With PET-OMat-S (machine-learned potential), we obtain for LaAuZn2Si [Imm2] a shear modulus (VRH average) of 42.51 GPa, a Young's modulus (Voigt–Reuss–Hill average) of 109.6 GPa, a Hill-averaged Poisson ratio of 0.289, a longitudinal sound velocity v$_l$ (polycrystalline) of 4.146 km s⁻¹, a transverse elastic wave velocity in the polycrystal of 2.257 km s⁻¹ and a θ$_D$ from the mean sound velocity of 277.6 K.
Calculations on intermetallic YNi$_3$Ga$_2$ [Cmmm] with PET-OMat-S (machine-learned potential) yield a shear modulus (VRH average) of 61.81 GPa, a Young's modulus (Voigt–Reuss–Hill average) of 159.0 GPa, a Hill-averaged Poisson ratio of 0.286, a longitudinal sound velocity v$_l$ (polycrystalline) of 5.239 km s⁻¹, a transverse elastic wave velocity in the polycrystal of 2.868 km s⁻¹ and a θ$_D$ from the mean sound velocity of 386.9 K.
With PET-OMAD-S (machine-learned potential), we obtain for ordered Sr$_{0.25}$Ca$_{0.75}$Hg$_2$ [Cm] a shear modulus (VRH average) of 17.11 GPa, a Young's modulus (Voigt–Reuss–Hill average) of 45.26 GPa, a maximum zone-centre vibrational frequency of the computational cell of 186.2 cm⁻¹, an excess enthalpy over a mechanical mixture of Imma CaHg$_2$ and Imma SrHg$_2$ of 4.692 meV/atom, a Hill-averaged Poisson ratio of 0.323 and a longitudinal sound velocity v$_l$ (polycrystalline) of 2.555 km s⁻¹.
Calculations on the ruthenium germanide RuGe [Pm$\bar{3}$m] with PET-OMAD-S (machine-learned potential) yield a shear modulus (VRH average) of 84.67 GPa, a Young's modulus (Voigt–Reuss–Hill average) of 224.8 GPa, a c$_{11}$ of 377.6 GPa, a c$_{12}$ of 137.2 GPa, a c$_{44}$ of 66.75 GPa and a Hill-averaged Poisson ratio of 0.328.
Calculations on intermetallic Pd$_2$CoAu [P4/mmm] with EAM (force field) yield a shear modulus (VRH average) of 48.24 GPa, a Young's modulus (Voigt–Reuss–Hill average) of 133.1 GPa, a c$_{11}$ of 267.3 GPa, a c$_{12}$ of 128.9 GPa, a c$_{13}$ of 166.8 GPa and a c$_{33}$ of 204.4 GPa.
Calculations on Pb$_6$S$_5$Se [C2/m] with GGA-PBEsol yield a shear modulus (VRH average) of 32.18 GPa, a Young's modulus (Voigt–Reuss–Hill average) of 81.63 GPa, a Hill-averaged Poisson ratio of 0.268, a longitudinal sound velocity v$_l$ (polycrystalline) of 3.599 km s⁻¹ and a transverse elastic wave velocity in the polycrystal of 2.026 km s⁻¹.
Calculations on HfWNb2C4 [Pmmm] with PET-OMat-S (machine-learned potential) yield a shear modulus (VRH average) of 159.4 GPa, a Young's modulus (Voigt–Reuss–Hill average) of 402.7 GPa, a Hill-averaged Poisson ratio of 0.263, a longitudinal sound velocity v$_l$ (polycrystalline) of 6.764 km s⁻¹, a transverse elastic wave velocity in the polycrystal of 3.836 km s⁻¹ and a θ$_D$ from the mean sound velocity of 563.9 K.
Calculations on ordered In$_{0.2}$Ga$_{0.6}$Al$_{0.2}$P [R3m] with PET-OMAD-S (machine-learned potential) yield a shear modulus (VRH average) of 39.82 GPa, a Young's modulus (Voigt–Reuss–Hill average) of 101.6 GPa, a c$_{11}$ of 135.3 GPa, a c$_{12}$ of 47.97 GPa, a c$_{13}$ of 40.31 GPa and a c$_{33}$ of 151.1 GPa.